Computed values

Crystal  Symmetry  System  Functional  Remark  Result
amorphous InGaZnO_x (In/Ga/Zn molar ratio 2/1/3)  -  O atom (neighbours Zn at 1.91 Å (which has 4 O), Ga at 1.91 Å (4 O), Zn at 1.96 Å (4 O), In at 2.26 Å (6 O); 2.78 Å from the defect) at an O vacancy (charge 0; the missing O was bonded to 2 In and 1 Zn; nearest metals In at 2.0 Å, Zn at 2.3 Å, In at 2.6 Å, Zn at 2.6 Å and In at 3.0 Å), 1 eV line broadening, absolute energy scale set by the measured peak of ZnO  r2SCAN with a full core hole  such values missed their lab check; a learned potential made the glass; it may ionize in a larger cell  O K-edge absorption threshold (taken at a cross-section of 0.25 Mb) 532.30 eV; normalized first moment of the O K-edge XAS spectrum over 528–548 eV 538.84 eV; position of the 1st of 3 absorption peaks at the O K edge 534.6 eV; O K-edge absorption peak energy (2nd of 3 peaks) 537.4 eV; O K-edge absorption peak energy (3rd of 3 peaks) 545.4 eV
aluminium nitride  -  Os_Al center, charge -1, spin 1, about C3v symmetry, nucleus: N with 4 Al at 1.86 to 1.90 Å, 4.79 Å from the atom with the most spin, mean of 6 alike  DFT-HSE06  -  smallest-magnitude principal value of the ¹⁴N hyperfine tensor 1.18 MHz; intermediate-magnitude principal value of the ¹⁴N hyperfine tensor 1.20 MHz; ¹⁴N hyperfine A-tensor eigenvalue with the largest absolute value 1.79 MHz; core-polarization correction to the ¹⁴N Fermi-contact hyperfine coupling -0.12 MHz
a single Nb adatom on monolayer 1T-ZrS2  -  -  transition-state theory on PBEsol with r2SCAN+rVV10's prefactor  the same calculation in r2SCAN+rVV10 missed its lab check on barriers  hop frequency per pathway in the easiest direction at 25 °C 6.4e-11 s⁻¹; hop frequency per pathway in the easiest direction at 100 °C 2.7e-06 s⁻¹; hop frequency per pathway in the easiest direction at 250 °C 0.49 s⁻¹; hop frequency per pathway in the easiest direction at 400 °C 410 s⁻¹
clean GaAs(001) with the β2(2×4) reconstruction  -  neutral S atom on As's site, 2.55 nm² slab cell  HSE06-D3(BJ)//r2SCAN+rVV10  r2SCAN+rVV10 missed its lab check; the reference has a trapped carrier, so it depends on that one's depth  ΔE_seg from atomic layer 7 to atomic layer 1 (top layer = 1), negative if favourable -0.58 eV; segregation energy from the seventh atomic layer to the third atomic layer (a fourfold site) (negative if favourable) -0.52 eV; segregation energy from the seventh atomic layer to the fifth atomic layer, negative if favourable -0.27 eV
titanium mononitride  Fm3̄m  F randomly substituted for N, 2.9 defects per 100 lattice sites, i.e. 6% of the N sublattice  DFT-PBEsol  -  calculated density 5.46 g cm⁻³; volume change relative to the perfect crystal with the same number of lattice sites (uncertainty at least 0.5 percentage points) 1.4 %
a single Cr adatom on Al(110)  -  -  transition-state theory on PBEsol with r2SCAN+rVV10's prefactor  the same calculation in r2SCAN+rVV10 missed its lab check on barriers; the adatom is metastable, as it's lower once it enters or rearranges the surface; the prefactor is assumed, and may be tenfold off  exchange rate per path with a surface atom at 25 °C 2.7e+08 s⁻¹; exchange rate per path with a surface atom at 100 °C 1.8e+09 s⁻¹; exchange rate per path with a surface atom at 250 °C 1.6e+10 s⁻¹; exchange rate per path with a surface atom at 400 °C 5.1e+10 s⁻¹
isolated slab with 6 metal-atom layers built from bulk P21/c ZrO₂ in the (111) orientation  -  bare film, 1 Zr replaced by Ti per 49 Å², dopants one cation layer below the surface  r2SCAN+rVV10  this method missed its lab check  segregation energy relative to the slab center (negative = favorable) -0.156 eV per Ti
ordered Hf₀.₅Zr₀.₅O₂  Pc  (F_O–F_O) defect complex, polar orthorhombic phase, Hf and Zr in alternate (001) planes, charge +1, spin 1/2, on the O site with 1 Hf and 2 Zr at a mean 2.11 Å and the O site with 2 Hf and 1 Zr at a mean 2.11 Å, about C1 symmetry, nucleus: O with 2 Zr at 2.13 to 2.14 Å and 2 Hf at 2.13 to 2.28 Å, 2.13 Å from the atom with the most spin  DD-PBE0 on HSE06 geometries  this charge is never the stable one  ¹⁷O hyperfine coupling (A_xx + A_yy + A_zz)/3 -1.78 MHz; anisotropic part b of the ¹⁷O hyperfine interaction (A∥ = a_iso + 2b) -6.13 MHz; oxygen-17 quadrupole coupling constant (QCC) 1.07 MHz; spin density integrated over the atom's Voronoi cell 0.067 electrons
exchange reaction MoH₂Cl₃(g) + BH₃(g) → MoH₃Cl₂(g) + BH₂Cl(g)  -  -  ωB97M-V//ωB97X-D3(BJ)  not checked against measurements  enthalpy change from reactants to products at 298 K -1.8 kJ/mol; free enthalpy of reaction Δ_rG at 100 °C and 1 bar -3.1 kJ/mol; free enthalpy of reaction Δ_rG at 200 °C and 1 bar -3.8 kJ/mol; free enthalpy of reaction Δ_rG at 300 °C and 1 bar -4.4 kJ/mol; free enthalpy of reaction Δ_rG at 400 °C and 1 bar -5.1 kJ/mol
3C-SiC (F-43m) with Ti on 3.12% of the C sites (1.5×10²¹ cm⁻³)  -  periodic array of neutral dopants, at the undoped r2SCAN lattice, site symmetry 3m, no spin-orbit coupling  LAK on r2SCAN geometries  not checked against measurements  number of free carriers per dopant atom in the host bands 0.00
clean Ir(111)  -  band of the C-H stretch of CH3 bonded to O (the highest in wavenumber of 3 such; one mode per cell) at the reacting site before the step OMe* + H* → MeOH (earlier: MeOH dissociates at a bond to H), lateral cell size 1.0 nm²  rev-vdW-DF2  -  mean internuclear distance r of the bonds taking part in the stretch 1.106 angstrom
amorphous In-Ga-Zn oxide (In:Ga:Zn = 2:3:1)  -  O atom (neighbours Ga at 1.85 Å (which has 4 O), Zn at 2.11 Å (5 O), In at 2.13 Å (6 O), In at 2.24 Å (6 O)), defect-free, quenched sample 3  DFT-r2SCAN  not checked against measurements; a learned potential made the glass  O 1s binding energy shift in the initial-state approximation, relative to the O mean in the pristine film -0.15 eV
clean Ru(0001)  -  ordered monolayer of the alkyne C12H5F17 (R-C≡CH → RCC* + ½ H2, R = 1H,1H,2H,2H-perfluorodecyl), 3.17 molecules/nm², 2 per cell  BEEF-vdW on rev-vdW-DF2 geometries  this kind of calculation missed its lab check; such changes were mostly too negative  overlayer-induced change in work function ΔW 0.48 eV
amorphous InGaZnO_x (In/Ga/Zn molar ratio 10/1/1)  -  O atom (neighbours In at 2.11 Å (which has 5 O), In at 2.15 Å (6 O), In at 2.23 Å (4 O), In at 2.38 Å (6 O); 1.89 Å from the defect) at an O vacancy (charge 0; the missing O was bonded to 3 In; nearest metals In at 2.1 Å, In at 2.2 Å, In at 2.8 Å, In at 3.6 Å and In at 3.6 Å)  DFT-r2SCAN  such values missed their lab check; a learned potential made the glass; it may ionize in a larger cell; includes a lasting rearrangement of the glass  electric quadrupole coupling constant C_Q of the O-17 nucleus 2.39 MHz; quadrupole asymmetry parameter η 0.84
the second intermediate in the aqueous cleavage of the Si-O bond of Si(OH)2-O in the ring Si(OH)2O(SiH2O)3 (a cluster model of SiO2) by HF with HCl  -  3 further explicit waters, etchant at 1 mol/L, its parts already together, associative path; at this point: adduct  B3LYP-D4/C-PCM  -  distance between the central Si and the leaving O 1.864 angstrom; length of the new Si-F bond 1.680 angstrom; ∠(new bond, bond to LG) 175 deg
O vacancy defect near the polar-face SiO₂/4H-SiC interface, model no. 3  -  2.7 Å inside the amorphous SiO₂ layer from interface 1, which it forms with the Si face ((0001)) of 4H-SiC, at a site with 2 bonds to Si  TASK  one site in one model; the same calculation in HSE06 missed its lab check  U_eff (q = +1) -1.17 eV
rhombohedral bismuth triselenide  R3̄m  Sn_Se center, at the 6c position, 3 × Bi at ⟨d⟩ = 2.85 Å  r2SCAN+rVV10  this charge state isn't settled  minimum Sn–Bi interatomic distance in charge state -1 3.00 angstrom; off-center displacement of Sn (charge state -1) 0.57 angstrom
bare monoclinic HfO2(001)  -  Al atom (bonded to 3 C, and to O of the surface) of intact adsorbed AlMe3, coverage 0.95 per nm²  PBEsol ΔSCF on r2SCAN+rVV10 geometries  not checked against measurements; the surface is metastable, as it has a lower form; at best metastable, as a reacted form is lower  core-level shift (CLS) of Al 2p3/2 relative to aluminum coordinated to 3 C in the free AlMe3 molecule -1.21 eV
monoclinic zirconium oxide  -  (Sc_Zr–Sc_Zr) defect complex, ground-state configuration in each charge state  DD-r2SCAN  the pair may not be bound; not checked against measurements  P_min (q = -2, E_F at VBM), lowest principal value of the elastic dipole tensor P_ij (P > 0 for expansion) -3.0 eV; elastic dipole tensor, middle principal component, q = -2, E_F at VBM, positive if the defect expands the lattice -2.0 eV; elastic dipole tensor, max. principal value (q = -2, E_F at VBM, > 0 for expansion) 6.8 eV
non-polar orthorhombic (Pbcn) HfO2 with Sr on 6.25% of the cation sites and Nb on 12.5% of the cation sites  -  stress-free, one quasi-random Hf26Nb4Sr2O64 cell  r2SCAN+rVV10  not checked against measurements  shortest cell edge in the pseudocubic setting 4.952 angstrom; second-longest pseudocubic lattice parameter 5.186 angstrom; longest pseudocubic axis 5.622 angstrom
single hydrogen atom on a suspended single-layer 1H-WS₂ membrane with one sulfur atom missing from its upper side  -  -  rev-vdW-DF2 on r2SCAN+rVV10 geometries  barely checked against measurements  lowest-energy-site energy relative to adsorption on the pristine layer -1.94 eV
α-Al2O3  R-3c  Te on O's site, in its lowest form at each charge  DFT-r2SCAN  not checked against measurements  lowest principal value of the force dipole tensor at defect charge q = 0 (positive when it dilates the crystal) 33.4 eV; intermediate eigenvalue of the elastic dipole tensor in charge state 0 (positive for lattice expansion) 46.9 eV; highest principal component of the elastic dipole tensor, P_max (charge state 0, positive for expansion of the host) 57.2 eV
tungsten disulphide  -  primary W recoil, 2H, bonded to 6 S, 150-atom periodic cell, 0 K, lattice optimised with r2SCAN+rVV10, four-index PKA direction [-1 0.5 0.5 0.29], 24° from the closest bond, path 1.0 Å from the S atom lying 2.2 Å ahead  r2SCAN molecular dynamics  not checked against measurements  displacement threshold energy E_d for creating a stable defect of any kind 19.7 eV; displacement threshold energy E_d for creating a Frenkel pair of any atom 19.7 eV
amorphous SiO₂ surface with 4.1 OH groups per nm²  -  loss peak (mostly the O-H stretch of hydrogen-bonded OH bonded to Hf) in the infrared difference spectrum (after less before, reacting groups only, field normal to the surface, 20 cm-1 line width) of the step O-H* + O-Hf(OH)3* → (O)2Hf(OH)2* + H2O (earlier: HfCl4 binds at O-H and loses Cl as HCl, then H2O replaces the grafted group's Cl with OH, releasing HCl (three times)), lateral cell size 1.5 nm²  r2SCAN+rVV10  such values missed their lab check in r2SCAN+rVV10; one small patch, and a learned potential made the glass; the product may have lower forms  vibrational frequency in the harmonic approximation 3777 cm-1
Zn diffusion along the coincidence interface of Cu(111) with bcc Ta(110)  -  coincidence lattice with 14:10 surface cells, θ = 10.2°, ε(Ta) = 3.1%, -2.7%  DFT-r2SCAN  this method missed its lab check; an idealized interface  total activation energy for diffusion along [1̄01] 1.66 eV; total activation energy for diffusion along [12̄1] 1.66 eV; activation energy in the easiest direction minus the bulk value -0.24 eV; E_a,gb(min) − E_a,bulk + ΔE_seg -0.31 eV
amorphous InGaZnO_x (In/Ga/Zn molar ratio 1/2/1)  -  Zn atom (neighbours O at 1.85, 1.86 and 1.89 Å; nearest metal Ga at 2.99 Å; 2.54 Å from the defect) at an O vacancy (charge +2; the missing O was bonded to 2 In, 1 Ga and 1 Zn; nearest metals In at 2.3 Å, In at 2.5 Å, Ga at 2.5 Å, Zn at 2.5 Å and In at 3.3 Å)  LAK ΔSCF on r2SCAN geometries  not checked against measurements; a learned potential made the glass; without the cell's charged background, about 0.2 eV higher per unit of positive charge  Zn 2p chemical shift in binding energy, referenced to the average of all Zn sites in the defect-free film 0.78 eV
Li+Ti co-substituted GaN in the zinc blende structure (cation site fractions: Li 8.33%, Ti 16.7%)  -  σ = 0, single SQS configuration, Ga₃₆Ti₈Li₄N₄₈  DFT (LDA)  not checked against measurements  lattice constant a 4.475 angstrom
reaction NiCp(NO)* → Ni(Cp)* + NO* on Ni-terminated δ-Ni2Si(100) (axes b < a < c) precovered with 13.4 Si per nm²  -  simulation cell of 1.05 nm² in the surface plane  optB88-vdW//rev-vdW-DF2  the same calculation in rev-vdW-DF2 missed its lab check on clean surfaces' barriers; it binds differently on the clean surface  transition-state destabilization relative to the clean surface, both energies referenced to the gas (positive = less stable) -0.03 eV
decomposition of adsorbed CH₂OH to adsorbed CH₂ and adsorbed OH on Al/Ru-terminated RuAl(110)  -  -  harmonic transition-state theory on optB88-vdW//rev-vdW-DF2  the same calculation in rev-vdW-DF2 missed its lab check on barriers  log10 of the rate constant of the forward reaction in s⁻¹ at 200 °C 12.0; log10 of the rate constant of the forward reaction in s⁻¹ at 300 °C 12.2; log10 of the rate constant of the forward reaction in s⁻¹ at 400 °C 12.4; log10 of the reverse rate coefficient in s⁻¹ per surface site at 300 °C, for unit coverages of the reacting species 1.3
diffusion of the interstitial F along the coincidence interface of tetragonal MoSi2(110) with Ti-terminated TiN(111)  -  surface cell ratio 4:9, misorientation 0.1°, ε1 = 0.9% and ε2 = 0.6% in TiN  DFT-PBEsol  the same calculation in r2SCAN missed its lab check; an idealized interface  defect segregation energy with respect to bulk MoSi₂ (negative = bound) -4.06 eV
gaseous Sb(SMe)3  -  name: tris(methanethiolato)antimony  B2GP-PLYP-D3(BJ)//ωB97X-D3(BJ)  not checked against measurements  IP_vert 8.31 eV; first adiabatic ionization energy 7.88 eV; EA_ad 0.74 eV; VDE of the anion 1.94 eV
gallium zinc oxide (amorphous, 2 Ga per 1 Zn)  -  O atom (bonded to 2 Ga and 2 Zn; 3.68 Å from the defect) at an O vacancy holding one H (charge +1; as H on metal; the missing O was bonded to 2 Ga and 1 Zn; nearest metals Zn at 1.9 Å, Ga at 2.0 Å, Ga at 2.5 Å, Ga at 3.1 Å and Ga at 3.2 Å)  DFT-r2SCAN  such values missed their lab check; a learned potential made the glass  electric quadrupole coupling constant C_Q of the O-17 nucleus 1.66 MHz; quadrupole asymmetry parameter η 0.56